| compound | case | method | remark | result |
|---|---|---|---|---|
| InGaZnO4 in the amorphous phase | interstitial H (charge 0; as H on metal; nearest metals Zn at 1.7 Å, Zn at 2.7 Å, Zn at 2.8 Å, Ga at 2.9 Å and Zn at 3.0 Å) | r²SCAN | not checked against measurements; a learned potential made the glass; this form is never the stable one in HSE06 | second-moment width √M2 of the full In, Ga and H ESR hyperfine envelope 18.7 mT; second-moment width √M2 of the full In, Ga and H ESR hyperfine envelope omitting the nucleus with the largest share of M2 2.9 mT; spin participation ratio (as a fraction of a cell of about 170 atoms) 0.031 |
| a-InZnO (In:Zn = 2:1) | O vacancy holding one H (charge 0; as H on metal; the missing O was bonded to 3 In; nearest metals In at 1.7 Å, Zn at 2.4 Å, In at 2.5 Å, Zn at 2.5 Å and Zn at 3.2 Å) | HSE06 on r2SCAN geometries | not checked against measurements; a learned potential made the glass; the structure isn't a minimum in HSE06; it may ionize in a larger cell; this form is never the stable one in HSE06 | second-moment width √M2 of the full In, Ga and H ESR hyperfine envelope 359.1 mT; second-moment width √M2 of the full In, Ga and H ESR hyperfine envelope omitting the nucleus with the largest share of M2 15.0 mT; spin participation ratio (as a fraction of a cell of about 170 atoms) 0.034 |
| a-InZnO (In:Zn = 1:5) | O vacancy (charge +1; the missing O was bonded to 1 In and 3 Zn; nearest metals Zn at 2.0 Å, In at 2.0 Å, Zn at 2.3 Å, Zn at 2.4 Å and Zn at 3.6 Å) | HSE06 on r2SCAN geometries | not checked against measurements; a learned potential made the glass; this form is never the stable one in HSE06 | second-moment width √M2 of the full In, Ga and H ESR hyperfine envelope 117.6 mT; second-moment width √M2 of the full In, Ga and H ESR hyperfine envelope omitting the nucleus with the largest share of M2 5.4 mT; spin participation ratio (as a fraction of a cell of about 150 atoms) 0.082 |
| amorphous In-Ga-Zn-O (In:Ga:Zn = 1:4:1) | O vacancy (charge +1; the missing O was bonded to 1 In and 2 Ga; nearest metals In at 1.2 Å, Ga at 2.6 Å, Ga at 3.1 Å, Ga at 3.3 Å and Zn at 3.4 Å) | LAK on r2SCAN geometries | not checked against measurements; a learned potential made the glass; this form is never the stable one in HSE06 | second-moment width √M2 of the full In, Ga and H ESR hyperfine envelope 871.0 mT; second-moment width √M2 of the full In, Ga and H ESR hyperfine envelope omitting the nucleus with the largest share of M2 6.5 mT; spin participation ratio (as a fraction of a cell of about 170 atoms) 0.021 |
| amorphous In-Ga-Zn-O (In:Ga:Zn = 3:1:2) | interstitial H (charge 0; as H on metal; nearest metals In at 2.4 Å, Zn at 2.7 Å, Zn at 2.8 Å, Zn at 3.0 Å and In at 3.1 Å) | HSE06 on r2SCAN geometries | not checked against measurements; a learned potential made the glass; the structure isn't a minimum in HSE06; this form is never the stable one in HSE06 | second-moment width √M2 of the full In, Ga and H ESR hyperfine envelope 30.8 mT; second-moment width √M2 of the full In, Ga and H ESR hyperfine envelope omitting the nucleus with the largest share of M2 19.9 mT; spin participation ratio (as a fraction of a cell of about 170 atoms) 0.016 |
| a-GaZnO (Ga:Zn = 5:1) | O vacancy (charge +1) | HSE06 on r2SCAN geometries | not checked against measurements; a learned potential made the glass; such forms are almost never the stable ones; some sites may ionize in a larger cell; some sites aren't minima in HSE06 | average overall EPR linewidth (standard deviation) from In, Ga and H hyperfine interactions for 29 sites 98.9 mT; smallest overall electron spin resonance rms line width due to In, Ga and H hyperfine structure among 29 sites 41.7 mT; SD of the complete ESR hyperfine pattern from In, Ga and H (maximum of 29 sites) 176.2 mT; 1σ spread among 29 sites in the standard deviation of the whole electron spin resonance pattern due to indium, gallium and hydrogen hyperfine splittings 37.1 mT |
| amorphous In-Ga-Zn-O (In:Ga:Zn = 1:2:1) | O vacancy (charge +1; the missing O was bonded to 3 In and 1 Ga; nearest metals In at 2.4 Å, In at 2.4 Å, In at 2.6 Å, Ga at 2.9 Å and Zn at 3.1 Å) | r²SCAN | not checked against measurements; a learned potential made the glass; it may ionize in a larger cell; this form is never the stable one in HSE06 | second-moment width √M2 of the full In, Ga and H ESR hyperfine envelope 541.8 mT; second-moment width √M2 of the full In, Ga and H ESR hyperfine envelope omitting the nucleus with the largest share of M2 66.2 mT; spin participation ratio (as a fraction of a cell of about 170 atoms) 0.047 |
| amorphous In-Ga-Zn-O (In:Ga:Zn = 5:1:3) | interstitial H (charge 0; as H on metal; nearest metals Zn at 1.7 Å, In at 2.7 Å, In at 2.9 Å, Zn at 2.9 Å and In at 3.5 Å) | LAK on r2SCAN geometries | not checked against measurements; a learned potential made the glass; the structure isn't a minimum in HSE06; this form is never the stable one in HSE06 | second-moment width √M2 of the full In, Ga and H ESR hyperfine envelope 20.4 mT; second-moment width √M2 of the full In, Ga and H ESR hyperfine envelope omitting the nucleus with the largest share of M2 10.1 mT; spin participation ratio (as a fraction of a cell of about 170 atoms) 0.034 |
| a-GaZnO (Ga:Zn = 1:2) | O vacancy (charge +1; the missing O was bonded to 1 Ga and 3 Zn; nearest metals Ga at 1.7 Å, Zn at 1.8 Å, Zn at 2.6 Å, Zn at 2.6 Å and Zn at 3.5 Å) | LAK on r2SCAN geometries | not checked against measurements; a learned potential made the glass; this form is never the stable one in HSE06 | second-moment width √M2 of the full In, Ga and H ESR hyperfine envelope 73.8 mT; second-moment width √M2 of the full In, Ga and H ESR hyperfine envelope omitting the nucleus with the largest share of M2 2.2 mT; spin participation ratio (as a fraction of a cell of about 160 atoms) 0.043 |
| amorphous In-Ga-Zn-O (In:Ga:Zn = 4:1:1) | interstitial H (charge 0; as H on metal; nearest metals In at 2.2 Å, In at 2.6 Å, Ga at 2.6 Å, In at 2.7 Å and In at 3.0 Å) | LAK on r2SCAN geometries | not checked against measurements; a learned potential made the glass; the structure isn't a minimum in HSE06; this form is never the stable one in HSE06 | second-moment width √M2 of the full In, Ga and H ESR hyperfine envelope 42.6 mT; second-moment width √M2 of the full In, Ga and H ESR hyperfine envelope omitting the nucleus with the largest share of M2 23.7 mT; spin participation ratio (as a fraction of a cell of about 170 atoms) 0.026 |
| amorphous In-Ga-Zn oxide (In:Ga:Zn = 1:3:6) | O vacancy holding one H (charge 0; as H on metal; the missing O was bonded to 1 In and 2 Zn; nearest metals Zn at 1.8 Å, In at 2.2 Å, Zn at 2.5 Å, Zn at 2.8 Å and Zn at 3.0 Å) | HSE06 on r2SCAN geometries | not checked against measurements; a learned potential made the glass; it may ionize in a larger cell; this form is never the stable one in HSE06 | second-moment width √M2 of the full In, Ga and H ESR hyperfine envelope 22.1 mT; second-moment width √M2 of the full In, Ga and H ESR hyperfine envelope omitting the nucleus with the largest share of M2 14.1 mT; spin participation ratio (as a fraction of a cell of about 150 atoms) 0.059 |
| amorphous In-Ga-Zn oxide (In:Ga:Zn = 2:3:1) | O vacancy (charge +1; the missing O was bonded to 2 In, 1 Ga and 1 Zn; nearest metals In at 1.9 Å, Zn at 2.2 Å, In at 2.4 Å, Ga at 2.6 Å and Ga at 3.7 Å) | LAK on r2SCAN geometries | not checked against measurements; a learned potential made the glass; it may ionize in a larger cell; this form is never the stable one in HSE06 | second-moment width √M2 of the full In, Ga and H ESR hyperfine envelope 622.9 mT; second-moment width √M2 of the full In, Ga and H ESR hyperfine envelope omitting the nucleus with the largest share of M2 13.7 mT; spin participation ratio (as a fraction of a cell of about 170 atoms) 0.031 |
| amorphous In-Ga-Zn oxide (In:Ga:Zn = 3:2:1) | O vacancy holding one H (charge 0; as H on metal; the missing O was bonded to 1 Ga and 3 Zn; nearest metals Zn at 1.7 Å, Ga at 1.8 Å, Zn at 2.0 Å, In at 3.2 Å and Ga at 3.5 Å) | HSE06 on r2SCAN geometries | not checked against measurements; a learned potential made the glass; this form is never the stable one in HSE06 | second-moment width √M2 of the full In, Ga and H ESR hyperfine envelope 68.2 mT; second-moment width √M2 of the full In, Ga and H ESR hyperfine envelope omitting the nucleus with the largest share of M2 6.4 mT; spin participation ratio (as a fraction of a cell of about 170 atoms) 0.037 |
| amorphous In-Ga-Zn-O (In:Ga:Zn = 2:1:1) | O vacancy holding one H (charge 0; as H on metal; the missing O was bonded to 1 In, 1 Ga and 1 Zn; nearest metals Zn at 2.0 Å, Ga at 2.2 Å, In at 2.2 Å, Ga at 3.0 Å and Zn at 3.5 Å) | LAK on r2SCAN geometries | not checked against measurements; a learned potential made the glass; the structure isn't a minimum in HSE06; it may ionize in a larger cell; this form is never the stable one in HSE06 | second-moment width √M2 of the full In, Ga and H ESR hyperfine envelope 120.4 mT; second-moment width √M2 of the full In, Ga and H ESR hyperfine envelope omitting the nucleus with the largest share of M2 14.0 mT; spin participation ratio (as a fraction of a cell of about 170 atoms) 0.030 |
| amorphous In-Ga-Zn oxide (In:Ga:Zn = 2:1:3) | O vacancy (charge +1; the missing O was bonded to 2 In and 2 Zn; nearest metals In at 1.9 Å, Zn at 2.1 Å, In at 2.4 Å, Zn at 2.5 Å and Zn at 3.5 Å) | LAK on r2SCAN geometries | not checked against measurements; a learned potential made the glass; this form is never the stable one in HSE06 | second-moment width √M2 of the full In, Ga and H ESR hyperfine envelope 320.4 mT; second-moment width √M2 of the full In, Ga and H ESR hyperfine envelope omitting the nucleus with the largest share of M2 6.4 mT; spin participation ratio (as a fraction of a cell of about 160 atoms) 0.048 |
| a-GaZnO (Ga:Zn = 2:1) | O vacancy holding one H (charge 0; with one electron trapped on metals) | r²SCAN | not checked against measurements; a learned potential made the glass; such forms are almost never the stable ones; some sites may ionize in a larger cell | average overall EPR linewidth (standard deviation) from In, Ga and H hyperfine interactions for 14 sites 88.9 mT; smallest overall electron spin resonance rms line width due to In, Ga and H hyperfine structure among 14 sites 42.4 mT; SD of the complete ESR hyperfine pattern from In, Ga and H (maximum of 14 sites) 148.0 mT; 1σ spread among 14 sites in the standard deviation of the whole electron spin resonance pattern due to indium, gallium and hydrogen hyperfine splittings 33.4 mT |
| a-GaZnO (Ga:Zn = 1:1) | O vacancy (charge +1; the missing O was bonded to 2 Ga and 1 Zn; nearest metals Ga at 1.8 Å, Zn at 2.2 Å, Ga at 2.9 Å, Zn at 2.9 Å and Ga at 3.2 Å) | HSE06 on r2SCAN geometries | not checked against measurements; a learned potential made the glass; this form is never the stable one in HSE06 | second-moment width √M2 of the full In, Ga and H ESR hyperfine envelope 110.1 mT; second-moment width √M2 of the full In, Ga and H ESR hyperfine envelope omitting the nucleus with the largest share of M2 2.0 mT; spin participation ratio (as a fraction of a cell of about 160 atoms) 0.024 |
| amorphous In-Ga oxide (In:Ga = 1:5) | O vacancy (charge +1; the missing O was bonded to 3 Ga; nearest metals Ga at 1.8 Å, Ga at 2.2 Å, Ga at 2.2 Å, Ga at 2.7 Å and Ga at 3.4 Å) | HSE06 on r2SCAN geometries | not checked against measurements; a learned potential made the glass; this form is never the stable one in HSE06 | second-moment width √M2 of the full In, Ga and H ESR hyperfine envelope 129.9 mT; second-moment width √M2 of the full In, Ga and H ESR hyperfine envelope omitting the nucleus with the largest share of M2 16.1 mT; spin participation ratio (as a fraction of a cell of about 180 atoms) 0.023 |
| a-InZnO (In:Zn = 5:1) | O vacancy (charge +1; the missing O was bonded to 3 In; nearest metals In at 2.3 Å, In at 2.4 Å, In at 2.8 Å, In at 3.0 Å and In at 3.2 Å) | r²SCAN | not checked against measurements; a learned potential made the glass; it may ionize in a larger cell; this form is never the stable one in HSE06 | second-moment width √M2 of the full In, Ga and H ESR hyperfine envelope 414.5 mT; second-moment width √M2 of the full In, Ga and H ESR hyperfine envelope omitting the nucleus with the largest share of M2 40.6 mT; spin participation ratio (as a fraction of a cell of about 170 atoms) 0.058 |
| Ga2O3 in the amorphous phase | O vacancy (charge +1; the missing O was bonded to 3 Ga; nearest metals Ga at 1.7 Å, Ga at 2.0 Å, Ga at 2.3 Å, Ga at 3.3 Å and Ga at 3.3 Å) | LAK on r2SCAN geometries | not checked against measurements; a learned potential made the glass; this form is never the stable one in HSE06 | second-moment width √M2 of the full In, Ga and H ESR hyperfine envelope 68.0 mT; second-moment width √M2 of the full In, Ga and H ESR hyperfine envelope omitting the nucleus with the largest share of M2 25.7 mT; spin participation ratio (as a fraction of a cell of about 180 atoms) 0.044 |
| a-InGaO (In:Ga = 3:1) | O vacancy (charge +1; the missing O was bonded to 3 In and 1 Ga; nearest metals In at 2.1 Å, In at 2.1 Å, Ga at 2.4 Å, In at 2.6 Å and In at 3.6 Å) | r²SCAN | not checked against measurements; a learned potential made the glass; it may ionize in a larger cell; this form is never the stable one in HSE06 | second-moment width √M2 of the full In, Ga and H ESR hyperfine envelope 248.8 mT; second-moment width √M2 of the full In, Ga and H ESR hyperfine envelope omitting the nucleus with the largest share of M2 86.3 mT; spin participation ratio (as a fraction of a cell of about 180 atoms) 0.069 |
| a-InZnO (In:Zn = 1:3) | interstitial H (charge 0; as H on metal; nearest metals Zn at 1.7 Å, Zn at 1.8 Å, Zn at 2.8 Å, Zn at 2.9 Å and In at 2.9 Å) | LAK on r2SCAN geometries | not checked against measurements; a learned potential made the glass; the structure isn't a minimum in HSE06; this form is never the stable one in HSE06 | second-moment width √M2 of the full In, Ga and H ESR hyperfine envelope 14.5 mT; second-moment width √M2 of the full In, Ga and H ESR hyperfine envelope omitting the nucleus with the largest share of M2 5.4 mT; spin participation ratio (as a fraction of a cell of about 150 atoms) 0.052 |
| amorphous In-Ga-Zn-O (In:Ga:Zn = 3:1:1) | O vacancy (charge +1; the missing O was bonded to 1 In and 3 Zn; nearest metals In at 2.1 Å, Zn at 2.2 Å, Zn at 2.5 Å, Zn at 2.7 Å and Zn at 3.3 Å) | r²SCAN | not checked against measurements; a learned potential made the glass; it may ionize in a larger cell; this form is never the stable one in HSE06 | second-moment width √M2 of the full In, Ga and H ESR hyperfine envelope 389.7 mT; second-moment width √M2 of the full In, Ga and H ESR hyperfine envelope omitting the nucleus with the largest share of M2 49.7 mT; spin participation ratio (as a fraction of a cell of about 170 atoms) 0.071 |
| amorphous In-Ga-Zn-O (In:Ga:Zn = 1:3:2) | O vacancy (charge +1; the missing O was bonded to 3 Ga; nearest metals Ga at 1.7 Å, Ga at 1.8 Å, Ga at 1.9 Å, Zn at 3.5 Å and Zn at 3.5 Å) | r²SCAN | not checked against measurements; a learned potential made the glass; this form is never the stable one in HSE06 | second-moment width √M2 of the full In, Ga and H ESR hyperfine envelope 48.4 mT; second-moment width √M2 of the full In, Ga and H ESR hyperfine envelope omitting the nucleus with the largest share of M2 25.4 mT; spin participation ratio (as a fraction of a cell of about 170 atoms) 0.051 |